{"formula": "Ag2ZnSiS4", "sg": "I-42m", "xc": "PET-OMAD-S (machine-learned potential)", "lowest optical-branch frequency at the BZ center (negative for an imaginary mode) [cm-1]": 47.68}
{"formula": "Rh2In2Sn", "sg": "P-3m1", "xc": "HSEsol", "lowest optical-branch frequency at the BZ center (negative for an imaginary mode) [cm-1]": 118.3}